Simulation summary

We ran r2SCAN on the 12 O atoms (those within 4 Å of the defect) at an O vacancy (charge 0; the missing O was bonded to 1 In, 1 Ga and 2 Zn; nearest metals Zn at 1.7 Å, Ga at 1.8 Å, Zn at 2.3 Å, In at 2.4 Å and Zn at 2.9 Å) in a-InGaZnO4 cooled at a rate of 3 × 10¹² K/s (remark: not checked against measurements; a learned potential made the glass) and found that its mean O 1s binding energy shift in the initial-state approximation, relative to the same atoms without the defect is 0.11 eV.